We ran DFT (r2SCAN) on orthorhombic Na5C4S2 (Cmcm, orthorhombic) and found that its density is 1.97 g/cm^3, its energy above the convex hull of competing phases is 49 meV per atom, its cohesive energy E_c is 4.45 eV/atom and its DOS at E_F is 0.13 per eV per atom. We ran DFT (r2SCAN) on Mo5Si3C (P63/mcm) and found that its density is 8.01 g/cm^3, its energy above the convex hull of competing phases is 41 meV per atom, its cohesive energy E_c is 5.85 eV/atom and its DOS at E_F is 0.46 per eV per atom. When cubic Y3MgN (Pm-3m, cubic) is calculated with DFT (r2SCAN), the density is 4.36 g/cm^3, the energy above the convex hull of competing phases is 2 meV per atom, the cohesive energy E_c is 4.60 eV/atom and the DOS at E_F is 0.78 per eV per atom. When zinc-blende GaAs (F-43m) is calculated with r2SCAN+rVV10, the density is 5.34 g/cm^3, the energy above the convex hull of competing phases is -441 meV per atom and the cohesive energy E_c is 3.49 eV/atom. Experimentally, it has a density of 5.3 g/cm³ (cubic, single crystal) and a cohesive energy of 156 kcal/mol. We ran DFT (r2SCAN) on hexagonal DyTaN2 (P63/mmc, hexagonal) and found that its density is 12.81 g/cm^3, its energy above the convex hull of competing phases is 9 meV per atom and its DOS at E_F is 0.03 per eV per atom. When Ca2Y2OsIr7 (R3m) is calculated with DFT (r2SCAN), the density is 13.93 g/cm^3, the energy above the convex hull of competing phases is 14 meV per atom, the cohesive energy E_c is 6.49 eV/atom and the DOS at E_F is 0.56 per eV per atom. When trigonal Tl2Pb (P-3m1, trigonal) is calculated with DFT (r2SCAN), the density is 11.18 g/cm^3, the energy above the convex hull of competing phases is 8 meV per atom, the cohesive energy E_c is 2.33 eV/atom and the DOS at E_F is 0.44 per eV per atom. When orthorhombic YRhO3 (Pnma, orthorhombic) is calculated with DFT (r2SCAN), the density is 6.98 g/cm^3, the energy above the convex hull of competing phases is -43 meV per atom and the cohesive energy E_c is 6.04 eV/atom. We ran DFT (r2SCAN) on monoclinic Al2HfO5 (P21/c, monoclinic) and found that its density is 5.79 g/cm^3 and its cohesive energy E_c is 6.88 eV/atom. When LuAgZn2Te4 (R3m) is calculated with r2SCAN+rVV10, the density is 6.57 g/cm^3, the energy above the convex hull of competing phases is 26 meV per atom and the cohesive energy E_c is 3.38 eV/atom. When Hf2MoC3 (P63/mmc) is calculated with DFT (r2SCAN), the density is 11.67 g/cm^3, the energy above the convex hull of competing phases is -12 meV per atom, the cohesive energy E_c is 7.65 eV/atom and the DOS at E_F is 0.02 per eV per atom. When CdSbAs (Pna21) is calculated with DFT (r2SCAN), the density is 5.39 g/cm^3, the energy above the convex hull of competing phases is 5 meV per atom and the cohesive energy E_c is 2.27 eV/atom.